4H-SiC, S–O complex (S_C–O_i), 4H polytype, charge +1, spin 1/2, on the quasi-cubic site of C, about C1 symmetry, nucleus: Si with 4 C at 1.80 to 1.89 Å, 1.8 Å from the atom with the most spin by hybrid DFT (HSE06) (remark: this charge is never the stable one; the isotropic part lacks core polarization) => isotropic hyperfine constant a(²⁹Si) 29.7 MHz, ²⁹Si anisotropic hyperfine parameter b (with A∥ = a + 2b) -1.86 MHz
low-density a-InGaZnO4 (5.53 g/cm³) with interstitial F, averaged over sites by HISS (remark: a learned potential made the glass; not checked against measurements; a lower hop is often missed; one hop doesn't show how mobile it is) => minimum E_a for a single F hop (q = -1) 1.18 eV
Si, Sn–Te complex (Sn_Si–Te_Si), spin state with total moment 1 μB for defect charge +1 and 0 μB for defect charge 0 by hybrid DFT (HSE06) (remark: depends on the cell's size; such energies were too low in their lab check) => vertical emission energy for recombination of a conduction band electron with the defect in charge state +1 0.10 eV, E_opt (vertical), electron photoionization to the conduction band from charge 0 0.13 eV, classical (Franck-Condon) emission energy for radiative hole capture at charge 0 1.01 eV, vertical photoionisation energy for hole release from charge state +1 1.04 eV
cubic NaCl (Fm-3m), sheared along [11-2] on (111), cell otherwise free to relax by DFT (r2SCAN) => strain along the plane normal under 21% shear 4.5 %, strain along the plane normal under 24.5% shear 5.8 %
isolated In atom adsorbed at the B-type ledge of Ag(111) (triangular microfacet geometry) by transition-state theory on RPBE with r2SCAN+rVV10's prefactor (remark: the same calculation in r2SCAN+rVV10 missed its lab check on barriers; the prefactor is assumed, and may be tenfold off) => rate constant k(25 °C) per path for descent of the step by the exchange mechanism 2e+10 s⁻¹, rate constant k(100 °C) per path for descent of the step by the exchange mechanism 4.3e+10 s⁻¹
reaction Ni(CO)4* → Ni(CO)3* + CO* on Ni-terminated δ-Ni2Si(100) (axes b < a < c) precovered with 3.8 CO per nm², surface cell area 1.05 nm² by harmonic transition-state theory on optB88-vdW//rev-vdW-DF2 (remark: the same calculation in rev-vdW-DF2 missed its lab check on clean surfaces' barriers; the layer rearranges into a higher form than its reference, and a lower one may exist; it may split as it lands; only an estimate, as no saddle converged; may be too fast, as any rise to the separated fragments isn't counted) => log10 of the forward rate constant in s⁻¹ at 200 °C 11.7, log10 of the forward rate constant in s⁻¹ at 300 °C 11.8, log10 of the forward rate constant in s⁻¹ at 400 °C 12.0
CuZn (Pm-3m), cleavage on the (111) plane, cut between atomic planes 0.84 Å apart, with Zn outermost on one side and Cu on the other by DFT (r2SCAN) => rigid-body separation energy E_sep at a crack opening of 1.4 Å 2.246 J m-2, rigid-body separation energy E_sep at a crack opening of 1.9 Å 2.807 J m-2, rigid-body separation energy E_sep at a crack opening of 2.6 Å 3.256 J m-2, rigid-body separation energy E_sep at a crack opening of 3.6 Å 3.512 J m-2, decohesion energy for complete rigid separation 3.596 J m-2
perovskite compound KTaO3, stress-free, space group Pm-3m, pseudocubic axes a ≤ b ≤ c, single domain at 0 K and fixed strain by DFT-PBEsol (remark: the same calculation in r2SCAN+rVV10 missed its lab check; the soft mode is very sensitive to the pseudopotentials) => secant permittivity along b between ±1 MV/cm 152, electric-field-induced polarisation in the b direction under 1 MV/cm 13.36 μC cm⁻², energy stored per unit volume in a 1 MV/cm field parallel to b 4.97 J/cm³
SiO2 on the polar faces of 4H-SiC, C atom (bonded to 1 H at 1.09 Å and 3 Si at 1.99 to 2.01 Å; 3.7 Å from the defect's centre; 0.5 Å into the amorphous SiO2 from the interface at the Si face (0001) of 4H-SiC) at an O vacancy (charge 0; 2.7 Å into the amorphous SiO2 from the interface at the Si face (0001) of 4H-SiC) in a stack by r2SCAN ΔSCF on HSE06 geometries (remark: atoms' shifts narrowly missed their lab check; one small model of the interface) => XPS binding-energy shift of C 1s from the same atom's defect-free value 0.03 eV
F⁻/NH4⁺ etching of the Si-H bond of the SiH2(GeH3)-H cluster (model for SiGe) in water, explicit solvation by 3 extra waters, 1 molar etchant in preassociated form, associative channel by DLPNO-CCSD(T)/CBS//B3LYP-D4 plus ωB97M-V/SMD solvation (remark: this method missed its lab check) => Δ‡G at 25 °C (greatest increase from the reactants or any preceding local minimum) 103.1 kJ/mol, log10 of the Eyring rate constant per bond (s⁻¹) at 25 °C and 1 M preassociated etchant -5.3
gas-phase reaction SiF4 + (CH3)2NNH2 → SiF3NHN(CH3)2 + HF by CCSD(T)//ωB97X-D3(BJ) => H(products) − H(reactants) at 298 K 67.8 kJ/mol
CuAu-I ordered In0.5Ga0.5As, Re on the Ga site (Re_Ga), ordered alloy, lowest-energy configuration for each charge state by hybrid DFT (HSE06) (remark: not checked against measurements) => relaxation volume ΔV_rel of the +1 charge state, Fermi energy at the valence band edge 0.2 Å³, defect relaxation volume in charge state +1 at E_F = E_CBM 16.9 Å³, sensitivity of the defect formation energy to biaxial tensile strain in the (001) plane, charge state +1, electron chemical potential at the VBM -30 meV/%, slope of defect formation energy vs. tensile strain, uniaxial stress loading along tetragonal [100], charge +1, Fermi level at VBM -15 meV/%
β-Si3N4(0001) with surface densities of 6.0 nm⁻² for NH2 and 6.0 nm⁻² for NH, band of the twist of NH2 bonded to Hf and Si (mixed with the wag of NH2 bonded to Hf and Si; the higher in wavenumber of 2 such; one mode per cell) at the reacting site before the step N-HfCl(NH2)2* + NH3 → N-Hf(NH2)3* + HCl (earlier: HfCl4 binds at N-H and loses Cl as HCl, then NH3 replaces the grafted group's Cl with NH2, releasing HCl (twice)), cell area 1.5 nm² by r2SCAN+rVV10 (remark: such values missed their lab check in r2SCAN+rVV10) => vibrational frequency in the harmonic approximation 1066 cm-1
hexagonal GaSe (P6_3/mmc), decohesion between adjacent (0001) planes, β-GaS structure type, cut between atomic planes spaced 3.31 Å, symmetric Se termination by r2SCAN+rVV10 => decohesion stress at 0.15 Å opening without atomic relaxation 0.50 GPa, decohesion stress at 0.3 Å opening without atomic relaxation 0.81 GPa, decohesion stress at 0.45 Å opening without atomic relaxation 1.03 GPa, decohesion stress at 0.6 Å opening without atomic relaxation 1.08 GPa, decohesion stress at 0.8 Å opening without atomic relaxation 1.14 GPa, decohesion stress at 1.05 Å opening without atomic relaxation 1.00 GPa
Sn2 adsorbed on single-layer 1T-SnS2, best structure from the search, no reaction with the substrate by DFT-PBEsol (remark: the same calculation in r2SCAN+rVV10 missed its lab check) => E_b = [n E_adatom/slab − E_cluster/slab − (n − 1) E_slab]/n -0.08 eV, energy required to detach a single atom from the cluster onto the bare surface as an isolated adatom -0.17 eV
SnO2 (P42/mnm) with S on 1.04% of the O sites (5.7×10²⁰ cm⁻³), periodic array of neutral dopants, at the undoped r2SCAN lattice, site symmetry m, no spin-orbit coupling by DFT (r2SCAN) (remark: the same calculation in HSE06 missed its lab check; another form is close in energy, and other methods may prefer it; other states lie between the host-like edges) => calculated E_g(doped) − E_g(undoped), taken between host-like band edges 0.104 eV